First-principles data

With r2SCAN meta-GGA, we obtain for Mg2RuSi2 (magnesium ruthenium silicide) in C2/m a mean atoms-in-molecules (AIM) basin volume for Mg of 6.4 Å^3, a mean atoms-in-molecules (AIM) basin volume for Ru of 24.7 Å^3 and a mean atoms-in-molecules (AIM) basin volume for Si of 23.3 Å^3.
With r2SCAN meta-GGA, we obtain for Ba4Os6O18Cl in I23 a mean atoms-in-molecules (AIM) basin volume for Ba of 23.0 Å^3, a mean atoms-in-molecules (AIM) basin volume for Os of 10.6 Å^3, a mean atoms-in-molecules (AIM) basin volume for O of 12.6 Å^3 and a mean atoms-in-molecules (AIM) basin volume for Cl of 29.9 Å^3.
Calculations on V6SnAs (vanadium tin arsenide) in Pm-3 with r2SCAN meta-GGA yield a mean atoms-in-molecules (AIM) basin volume for V of 12.0 Å^3, a mean atoms-in-molecules (AIM) basin volume for Sn of 21.1 Å^3 and a mean atoms-in-molecules (AIM) basin volume for As of 19.1 Å^3.
Calculations on AgRuSbO6 in C2/c with r2SCAN meta-GGA yield a mean atoms-in-molecules (AIM) basin volume for Ag of 15.8 Å^3, a mean atoms-in-molecules (AIM) basin volume for Ru of 9.9 Å^3, a mean atoms-in-molecules (AIM) basin volume for Sb of 9.2 Å^3 and a mean atoms-in-molecules (AIM) basin volume for O of 12.9 Å^3.
With r²SCAN+U+rVV10, we obtain for CsTlNiBr6 (cesium thallium nickel bromide) in P312 a mean atoms-in-molecules (AIM) basin volume for Cs of 39.4 Å^3, a mean atoms-in-molecules (AIM) basin volume for Tl of 19.5 Å^3, a mean atoms-in-molecules (AIM) basin volume for Ni of 11.2 Å^3 and a mean atoms-in-molecules (AIM) basin volume for Br of 37.1 Å^3.
With r2SCAN meta-GGA, we obtain for RuIr2Ga3 intermetallic in Cmmm a mean atoms-in-molecules (AIM) basin volume for Ru of 15.8 Å^3, a mean atoms-in-molecules (AIM) basin volume for Ir of 18.1 Å^3 and a mean atoms-in-molecules (AIM) basin volume for Ga of 10.0 Å^3.
Calculations on Y2Rh5Al2Sn intermetallic in P4/mbm with r2SCAN meta-GGA yield a mean atoms-in-molecules (AIM) basin volume for Y of 14.3 Å^3, a mean atoms-in-molecules (AIM) basin volume for Rh of 22.2 Å^3, a mean atoms-in-molecules (AIM) basin volume for Al of 6.0 Å^3 and a mean atoms-in-molecules (AIM) basin volume for Sn of 18.4 Å^3.
With r²SCAN+rVV10, we obtain for Na2BaAs4 (sodium barium arsenide) in C2/c a mean atoms-in-molecules (AIM) basin volume for Na of 10.0 Å^3, a mean atoms-in-molecules (AIM) basin volume for Ba of 29.7 Å^3 and a mean atoms-in-molecules (AIM) basin volume for As of 33.6 Å^3.
Calculations on Ti9Fe2Ru18B8 (titanium iron ruthenium boride) in P4/mbm with r2SCAN meta-GGA yield a mean atoms-in-molecules (AIM) basin volume for Ti of 9.2 Å^3, a mean atoms-in-molecules (AIM) basin volume for Fe of 10.6 Å^3, a mean atoms-in-molecules (AIM) basin volume for Ru of 16.3 Å^3 and a mean atoms-in-molecules (AIM) basin volume for B of 7.4 Å^3.
Calculations on C6H3Br3N2 in Pca21 with r²SCAN+rVV10 yield a mean atoms-in-molecules (AIM) basin volume for C of 10.3 Å^3, a mean atoms-in-molecules (AIM) basin volume for H of 5.4 Å^3, a mean atoms-in-molecules (AIM) basin volume for N of 12.7 Å^3 and a mean atoms-in-molecules (AIM) basin volume for Br of 33.6 Å^3.
With r2SCAN meta-GGA, we obtain for Ag14InSb (silver indium antimonide) in Amm2 a mean atoms-in-molecules (AIM) basin volume for Ag of 17.9 Å^3, a mean atoms-in-molecules (AIM) basin volume for In of 18.4 Å^3 and a mean atoms-in-molecules (AIM) basin volume for Sb of 22.4 Å^3.
Calculations on KSr(NH2)3 in P21/c with r2SCAN meta-GGA yield a mean atoms-in-molecules (AIM) basin volume for K of 21.2 Å^3, a mean atoms-in-molecules (AIM) basin volume for Sr of 18.1 Å^3, a mean atoms-in-molecules (AIM) basin volume for N of 19.9 Å^3 and a mean atoms-in-molecules (AIM) basin volume for H of 5.5 Å^3.
With r²SCAN+rVV10, we obtain for ordered Cs0.5K1.5S in P-4m2 a mean atoms-in-molecules (AIM) basin volume for Cs of 39.3 Å^3, a mean atoms-in-molecules (AIM) basin volume for K of 24.1 Å^3 and a mean atoms-in-molecules (AIM) basin volume for S of 46.1 Å^3.
Calculations on Ca4Ag in I-42d with r2SCAN meta-GGA yield a mean atoms-in-molecules (AIM) basin volume for Ca of 27.1 Å^3 and a mean atoms-in-molecules (AIM) basin volume for Ag of 65.3 Å^3.
With r2SCAN meta-GGA, we obtain for ZrTiFe in Imma a mean atoms-in-molecules (AIM) basin volume for Zr of 17.0 Å^3, a mean atoms-in-molecules (AIM) basin volume for Ti of 13.8 Å^3 and a mean atoms-in-molecules (AIM) basin volume for Fe of 19.9 Å^3.
Calculations on Sc4AsSe2S in P2/m with r2SCAN meta-GGA yield a mean atoms-in-molecules (AIM) basin volume for Sc of 11.2 Å^3, a mean atoms-in-molecules (AIM) basin volume for As of 29.1 Å^3, a mean atoms-in-molecules (AIM) basin volume for Se of 29.3 Å^3 and a mean atoms-in-molecules (AIM) basin volume for S of 25.6 Å^3.
Calculations on Pt5InSb (platinum indium antimonide) in P4/mmm with r2SCAN meta-GGA yield a mean atoms-in-molecules (AIM) basin volume for Pt of 18.7 Å^3, a mean atoms-in-molecules (AIM) basin volume for In of 12.8 Å^3 and a mean atoms-in-molecules (AIM) basin volume for Sb of 16.4 Å^3.
Calculations on KUSi2O7 in P4/mbm with r²SCAN+U yield a mean atoms-in-molecules (AIM) basin volume for K of 20.7 Å^3, a mean atoms-in-molecules (AIM) basin volume for U of 15.6 Å^3, a mean atoms-in-molecules (AIM) basin volume for Si of 2.8 Å^3 and a mean atoms-in-molecules (AIM) basin volume for O of 18.0 Å^3.
Calculations on Mg5NbIr6 intermetallic in Immm with r2SCAN meta-GGA yield a mean atoms-in-molecules (AIM) basin volume for Mg of 4.8 Å^3, a mean atoms-in-molecules (AIM) basin volume for Nb of 11.6 Å^3 and a mean atoms-in-molecules (AIM) basin volume for Ir of 24.0 Å^3.
With r2SCAN meta-GGA, we obtain for Sr6Al7O16F in I-42d a mean atoms-in-molecules (AIM) basin volume for Sr of 17.8 Å^3, a mean atoms-in-molecules (AIM) basin volume for Al of 3.6 Å^3, a mean atoms-in-molecules (AIM) basin volume for O of 18.6 Å^3 and a mean atoms-in-molecules (AIM) basin volume for F of 19.4 Å^3.
With r²SCAN+rVV10, we obtain for C15H9BrN2O3S in P-1 a mean atoms-in-molecules (AIM) basin volume for C of 9.9 Å^3, a mean atoms-in-molecules (AIM) basin volume for H of 6.0 Å^3, a mean atoms-in-molecules (AIM) basin volume for O of 17.6 Å^3, a mean atoms-in-molecules (AIM) basin volume for N of 11.3 Å^3, a mean atoms-in-molecules (AIM) basin volume for S of 22.3 Å^3 and a mean atoms-in-molecules (AIM) basin volume for Br of 35.7 Å^3.
Calculations on CsC6HO4Cl2·2H2O in P21/c with r²SCAN+rVV10 yield a mean atoms-in-molecules (AIM) basin volume for Cs of 35.4 Å^3, a mean atoms-in-molecules (AIM) basin volume for H of 1.8 Å^3, a mean atoms-in-molecules (AIM) basin volume for C of 7.3 Å^3, a mean atoms-in-molecules (AIM) basin volume for O of 17.3 Å^3 and a mean atoms-in-molecules (AIM) basin volume for Cl of 26.7 Å^3.
Calculations on FeGaAl intermetallic in Pmmm with r2SCAN meta-GGA yield a mean atoms-in-molecules (AIM) basin volume for Fe of 18.1 Å^3, a mean atoms-in-molecules (AIM) basin volume for Ga of 17.3 Å^3 and a mean atoms-in-molecules (AIM) basin volume for Al of 10.9 Å^3.
With r2SCAN meta-GGA, we obtain for ScVZn4 intermetallic in F-43m a mean atoms-in-molecules (AIM) basin volume for Sc of 11.6 Å^3, a mean atoms-in-molecules (AIM) basin volume for V of 15.1 Å^3 and a mean atoms-in-molecules (AIM) basin volume for Zn of 16.3 Å^3.
Calculations on La2ScAs2 in P4/mbm with r²SCAN+rVV10 yield a mean atoms-in-molecules (AIM) basin volume for La of 23.4 Å^3, a mean atoms-in-molecules (AIM) basin volume for Sc of 20.8 Å^3 and a mean atoms-in-molecules (AIM) basin volume for As of 30.7 Å^3.
Calculations on SrHo2S4 (strontium holmium sulfide) in Pnma with r2SCAN meta-GGA yield a mean atoms-in-molecules (AIM) basin volume for Sr of 18.8 Å^3, a mean atoms-in-molecules (AIM) basin volume for Ho of 15.2 Å^3 and a mean atoms-in-molecules (AIM) basin volume for S of 30.1 Å^3.
With r2SCAN meta-GGA, we obtain for V3Cr7 intermetallic in C2/m a mean atoms-in-molecules (AIM) basin volume for V of 11.6 Å^3 and a mean atoms-in-molecules (AIM) basin volume for Cr of 13.4 Å^3.
With r²SCAN+rVV10, we obtain for C3H5N2O4PZn in P21/c a mean atoms-in-molecules (AIM) basin volume for Zn of 11.0 Å^3, a mean atoms-in-molecules (AIM) basin volume for C of 10.6 Å^3, a mean atoms-in-molecules (AIM) basin volume for P of 2.8 Å^3, a mean atoms-in-molecules (AIM) basin volume for O of 17.1 Å^3, a mean atoms-in-molecules (AIM) basin volume for N of 14.6 Å^3 and a mean atoms-in-molecules (AIM) basin volume for H of 4.3 Å^3.
With r2SCAN meta-GGA, we obtain for Cs5AmO6 in C2/m a mean atoms-in-molecules (AIM) basin volume for Cs of 34.3 Å^3, a mean atoms-in-molecules (AIM) basin volume for Am of 13.2 Å^3 and a mean atoms-in-molecules (AIM) basin volume for O of 16.3 Å^3.
Calculations on C15H13Cl3EuN3O in P-1 with r²SCAN+rVV10 yield a mean atoms-in-molecules (AIM) basin volume for N of 13.5 Å^3, a mean atoms-in-molecules (AIM) basin volume for H of 5.4 Å^3, a mean atoms-in-molecules (AIM) basin volume for Eu of 16.0 Å^3, a mean atoms-in-molecules (AIM) basin volume for C of 10.2 Å^3, a mean atoms-in-molecules (AIM) basin volume for O of 16.4 Å^3 and a mean atoms-in-molecules (AIM) basin volume for Cl of 32.2 Å^3.
Calculations on Y5BiTe4 (yttrium bismuth telluride) in Immm with r²SCAN+rVV10 yield a mean atoms-in-molecules (AIM) basin volume for Y of 17.3 Å^3, a mean atoms-in-molecules (AIM) basin volume for Bi of 43.2 Å^3 and a mean atoms-in-molecules (AIM) basin volume for Te of 40.9 Å^3.
With r²SCAN+U, we obtain for BiCr2SbO8 in Cmmm a mean atoms-in-molecules (AIM) basin volume for Bi of 12.4 Å^3, a mean atoms-in-molecules (AIM) basin volume for Cr of 7.9 Å^3, a mean atoms-in-molecules (AIM) basin volume for Sb of 8.9 Å^3 and a mean atoms-in-molecules (AIM) basin volume for O of 12.3 Å^3.